DFT results

Formula & Symmetry & Case & Method & Remark & CBM depth below vacuum [eV] \\
\hline
BeCN2 (110) surface & I-42d & 5.4 Å slab & DFT (PBEsol) & - & 1.91 \\
Mg3Bi2 (magnesium bismuthide) & - & (0001)-oriented film, about 14 Å thick, with arsenic in place of the outermost bismuth & DFT (PBEsol) & - & 5.01 \\
HfSSe & C2/m & two-dimensional structure, layer number N = 1 & vdW-DF-cx & - & 5.21 \\
Zn2HgSe2Te (11-20) surface & P3m1 & 8.4 Å slab & r2SCAN meta-GGA & - & 4.13 \\
HgAg2SiSe3Te (010) surface & Cm & 8.3 Å slab & DFT (PBEsol) & - & 4.34 \\
PtSn2VS8 & Cm & two-dimensional structure, layer number N = 1 & rVV10 & doubtful & 5.64 \\
GeAsSe & - & two-dimensional structure & BEEF-vdW & - & 4.33 \\
Zn4MgSe4Te (010) surface & Imm2 & 4.1 Å slab & HSE06 hybrid DFT & - & 3.07 \\
SnRbCl2I (110) surface & P-1 & 13.8 Å slab & DFT (PBEsol) & - & 3.25 \\
PdRb2Se2 (100) surface & Immm & 7.6 Å slab & DFT-LDA & - & 2.35 \\
AuNaC2 (110) surface & P4/mmm & 5.3 Å slab & HSEsol & - & 3.27 \\
Ag3KTe2 (100) surface & C2/m & 15.7 Å slab & PBEsol+D3 & - & 3.54 \\
ZnHgMg2Te4 (11-20) surface & P3m1 & 6.7 Å slab & DFT (PBEsol) & - & 3.62 \\
AlP3 & - & (10-11) film, about 10 Å thick, with In for the outermost Al & r2SCAN meta-GGA & - & 3.72 \\
Ga2InTe3 & C2/m & two-dimensional structure, layer number N = 1 & vdW-DF-cx & - & 3.48 \\
PdSrTe (11-20) surface & P-6m2 & 9.2 Å slab & HSE06 hybrid DFT & - & 2.86 \\